Q: What does ωB97M(2)//PBE0-D3(BJ) give for the gas-phase reaction GeMe3(NHEt) → GeHMe3 + HN=CHMe (remark: not checked against measurements)?
A: The enthalpy of activation, ΔH‡, at T = 298 K for one step is 307.4 kJ/mol.

Task: estimate the ωB97M(2)//PBE0-D3(BJ) result for the gas-phase reaction Ti(NEtMe)4 + H2S → Ti(NEtMe)3(SH) + HNEtMe (remark: not checked against measurements; a lower saddle may have been missed; the barrier from the reactants' complex may be much higher).
Answer: enthalpy of activation at 298 K (one step, relative to separated reactants) 7.4 kJ/mol

Task: estimate the ωB97M(2)//PBE0-D3(BJ) result for the gas-phase reaction Cu(dmap)2 + H2 → CuH(dmap) + Hdmap (dmap: 1-dimethylamino-2-propoxo) (remark: not checked against measurements; the saddle lies below the separated products; oxidative addition wasn't searched).
Answer: enthalpy of activation at 298 K (one step, relative to separated reactants) 111.4 kJ/mol

Task: estimate the ωB97M(2)//PBE0-D3(BJ) result for the gas-phase reaction RuCp(dmpd) + NH3 → RuCp(NH2) + Hdmpd (dmpd: 2,4-dimethylpentadienyl) (remark: not checked against measurements; the saddle lies below the separated products; the barrier from the reactants' complex may be much higher).
Answer: enthalpy of activation at 298 K (one step, relative to separated reactants) 106.1 kJ/mol

Task: estimate the CCSD(T)//ωB97M-V result for the gas-phase reaction Ga(acac) + H2O → Ga(OH) + Hacac (acac: acetylacetonato) (remark: not checked against measurements; the saddle lies below the separated products; the barrier from the reactants' complex may be much higher).
Answer: enthalpy of activation at 298 K (one step, relative to separated reactants) 20.9 kJ/mol

Task: estimate the CCSD(T)//PBE0-D3(BJ) result for the gas-phase reaction InCl2(NHMe) → InHCl2 + HN=CH2 (remark: not checked against measurements).
Answer: enthalpy of activation, ΔH‡, at T = 298 K for one step 166.2 kJ/mol

Task: estimate the PBE0-D3(BJ) result for the gas-phase reaction GaMe2(NEtMe) → GaHMe2 + MeN=CHMe (remark: not checked against measurements).
Answer: enthalpy of activation, ΔH‡, at T = 298 K for one step 145.8 kJ/mol and STS − S_reactants at 298 K and 1 bar, single step -16 J/(mol K)

Task: estimate the ωB97M(2)//PBE0-D3(BJ) result for the gas-phase reaction BF3 + NH3 → BF2(NH2) + HF (remark: not checked against measurements; the barrier from the reactants' complex may be much higher).
Answer: enthalpy of activation at 298 K (one step, relative to separated reactants) 63.1 kJ/mol

Q: What does r2SCAN-D4//PBE0-D3(BJ) give for the gas-phase reaction InH2(OiPr) → InH3 + Me2CO (remark: not checked against measurements; the saddle lies below the separated products)?
A: The enthalpy of activation, ΔH‡, at T = 298 K for one step is 80.2 kJ/mol.

Task: estimate the PBE0-D3(BJ)//ωB97X-D3(BJ) result for the gas-phase reaction Al(CH3CH(CH3)O)(CH3)2 + Si(OH)(OSiH3)3 → Al(CH3CH(CH3)O)(CH3)(OH) + Si(CH3)(OSiH3)3 (second reactant: a molecular model of a lone silanol; surface modeled: silica) (remark: not checked against measurements).
Answer: Δ‡H at 298 K (singlet PES, referenced to separated reactants) 12.8 kJ/mol

Task: estimate the r2SCAN+rVV10//ωB97M-V result for the gas-phase reaction CH3F → CHF + H2 (remark: the same calculation in ωB97M-V missed its lab check on main-group barriers).
Answer: ΔH‡ at 298 K for one step 394.6 kJ/mol

Task: estimate the PBE0-D3(BJ) result for the gas-phase reaction ZrEtCl3 → ZrHCl3 + C2H4 (remark: not checked against measurements; the saddle lies below the separated products).
Answer: enthalpy of activation, ΔH‡, at T = 298 K for one step 124.2 kJ/mol and STS − S_reactants at 298 K and 1 bar, single step -20 J/(mol K)

Task: estimate the ωB97M-V//ωB97X-D3(BJ) result for the protonolysis reaction Pt(CH2CHCH2)2(g) + CH3OH(g) → Pt(CH2CHCH2)(CH3O)(g) + CH3CHCH2(g) (remark: this method missed its lab check on activation energies; the saddle lies below the separated products).
Answer: Δ‡H at 298 K (singlet PES, referenced to separated reactants) 62.3 kJ/mol

Q: What does CCSD(T)//ωB97X-D3(BJ) give for the gas-phase reaction HF + Si(NH2)3 → H + SiF(NH2)3 (second reactant: a molecular model of a K centre, which is a threefold Si with an unpaired electron; surface modeled: silicon nitride) (remark: not checked against measurements)?
A: The activation enthalpy ΔH‡ at 298 K for the doublet pathway from isolated reactants is 47.2 kJ/mol.

Task: estimate the r2SCAN+rVV10//PBE0-D3(BJ) result for the gas-phase reaction SiCl(CH3)3 → Si(CH2)(CH3)2 + HCl (remark: the same calculation in ωB97M-V missed its lab check on main-group barriers; the saddle lies below the separated products).
Answer: ΔH‡ at 298 K for one step 292.9 kJ/mol

Task: estimate the ωB97M-V//ωB97X-D3(BJ) result for the gas-phase ligand-exchange reaction Ga(CH3)3 + SiH2Cl2 → GaH(CH3)2 + SiHCl2CH3 (remark: not checked against measurements).
Answer: Δ‡H at 298 K (singlet PES, referenced to separated reactants) 85.0 kJ/mol

Task: estimate the CCSD(T)//ωB97X-D3(BJ) result for the gas-phase ligand exchange SiH(CH3)3 + Al(CH3)3 → Si(CH3)4 + AlH(CH3)2 (remark: not checked against measurements).
Answer: Δ‡H at 298 K (singlet PES, referenced to separated reactants) 93.2 kJ/mol

Q: What does PBE0-D3(BJ) give for the gas-phase reaction Sn(dmamp)2 + H2O → Sn(OH)(dmamp) + Hdmamp (dmamp: 1-dimethylamino-2-methyl-2-propoxo) (remark: not checked against measurements; the saddle lies below the separated products; the barrier from the reactants' complex may be much higher)?
A: The enthalpy of activation at 298 K (one step, relative to separated reactants) is 31.6 kJ/mol and the Eyring activation entropy of one step at 298 K and 1 bar, with separated reactants as reference is -161 J/(mol K).

Task: estimate the r2SCAN-D4//ωB97X-D3(BJ) result for the gas-phase abstraction Ga(CH3)3 + H → Ga(CH2)(CH3)2 + H2 (remark: the same calculation in ωB97M-V missed its lab check on activation energies).
Answer: activation enthalpy ΔH‡ at 298 K for the doublet pathway from isolated reactants 2.3 kJ/mol

Task: estimate the CCSD(T)//PBE0-D3(BJ) result for the gas-phase reaction IrF5 + H2 → IrHF4 + HF (remark: not checked against measurements; oxidative addition wasn't searched).
Answer: enthalpy of activation at 298 K (one step, relative to separated reactants) 3.5 kJ/mol

Q: What does CCSD(T)//ωB97X-D3(BJ) give for the oxidative addition CuI(g) + HCl(g) → CuHClI(g) (remark: the same calculation in ωB97M-V missed its lab check on activation energies; a large T1 diagnostic; its basis overbinds saddles with such heavy atoms, so the barrier is probably too low)?
A: The enthalpy of activation at 298 K (triplet pathway, from separated reactants) is 263.9 kJ/mol.

Task: estimate the PBE0-D3(BJ)//ωB97X-D3(BJ) result for the gas-phase silylation B(CH3)3 + Si2H6 → CH3B(CH3)SiH3 + SiH3CH3 (remark: not checked against measurements).
Answer: Δ‡H at 298 K (singlet PES, referenced to separated reactants) 147.9 kJ/mol

Task: estimate the r2SCAN-D4//ωB97X-D3(BJ) result for the gas-phase abstraction MoOF4 + CH3 → MoOF3 + CH3F (remark: the same calculation in ωB97M-V missed its lab check on activation energies; the saddle lies below the separated products).
Answer: activation enthalpy ΔH‡ at 298 K for the doublet pathway from isolated reactants 17.7 kJ/mol

Task: estimate the CCSD(T)//ωB97X-D3(BJ) result for the gas-phase reaction MoO2F2 + SiH3N(CH3)2 → MoO2(N(CH3)2)F + SiH3F (remark: not checked against measurements; its basis overbinds saddles with such heavy atoms, so the barrier is probably too low).
Answer: Δ‡H at 298 K (singlet PES, referenced to separated reactants) -44.0 kJ/mol

Task: estimate the PW6B95-D3(BJ)//ωB97X-D3(BJ) result for the protonolysis reaction SiH2I2(g) + HCl(g) → SiHClI2(g) + H2(g) (remark: the same calculation in ωB97M-V missed its lab check on activation energies).
Answer: Δ‡H at 298 K (singlet PES, referenced to separated reactants) 146.9 kJ/mol

Task: estimate the r2SCAN+rVV10//PBE0-D3(BJ) result for the gas-phase reaction BHI2 → BI + HI (remark: the same calculation in ωB97M-V missed its lab check on main-group barriers; the saddle lies below the separated products).
Answer: ΔH‡ at 298 K for one step 346.8 kJ/mol

Task: estimate the ωB97M-V//PBE0-D3(BJ) result for the gas-phase reaction Ru(acac)2(CO)2 + NH3 → Ru(NH2)(acac)(CO)2 + Hacac (acac: acetylacetonato) (remark: not checked against measurements; the saddle lies below the separated products; a lower saddle may have been missed; the barrier from the reactants' complex may be much higher).
Answer: enthalpy of activation at 298 K (one step, relative to separated reactants) 97.0 kJ/mol, ΔG‡ (298 K, 1 bar), one step, relative to separated reactants 139 kJ/mol, ΔG‡ (500 K, 1 bar), one step, relative to separated reactants 169 kJ/mol and ΔG‡ (700 K, 1 bar), one step, relative to separated reactants 199 kJ/mol

Task: estimate the PW6B95-D3(BJ)//ωB97X-D3(BJ) result for the gas-phase reaction HfCpCl3 + Si(NH2)(OSiH3)3 → Hf(NHSi(OSiH3)3)Cl3 + CpH (second reactant: a molecular model of an amino group on oxide; surface modeled: silicon oxynitride) (remark: not checked against measurements; another of the model's groups binds in the highest saddle, which may lie too low).
Answer: Δ‡H at 298 K (singlet PES, referenced to separated reactants) 73.2 kJ/mol

Task: estimate the PBE0-D3(BJ) result for the gas-phase reaction Hf(NMe2)3(NiPr2) → HfH(NMe2)3 + iPrN=CMe2 (remark: not checked against measurements; the saddle lies below the separated products).
Answer: enthalpy of activation, ΔH‡, at T = 298 K for one step 157.5 kJ/mol and STS − S_reactants at 298 K and 1 bar, single step -20 J/(mol K)

Q: What does r2SCAN-D4//PBE0-D3(BJ) give for the gas-phase reaction SiI3OCH3 → SiHI3 + HCHO (remark: the same calculation in ωB97M-V missed its lab check on main-group barriers)?
A: The ΔH‡ at 298 K for one step is 307.2 kJ/mol.

Task: estimate the CCSD(T)//ωB97X-D3(BJ) result for the gas-phase ligand exchange In(CH3)3 + SiCl4 → In(CH3)2Cl + SiCl3CH3 (remark: not checked against measurements; its basis overbinds saddles with such heavy atoms, so the barrier is probably too low).
Answer: Δ‡H at 298 K (singlet PES, referenced to separated reactants) 92.1 kJ/mol

Task: estimate the PBE0-D3(BJ) result for the gas-phase reaction Al(CH3)BrCl → AlBr + CH3Cl (remark: the same calculation in ωB97M-V missed its lab check on main-group barriers).
Answer: ΔH‡ at 298 K for one step 413.6 kJ/mol and transition-state entropy relative to reactants at 298 K and 1 bar, one step 5 J/(mol K)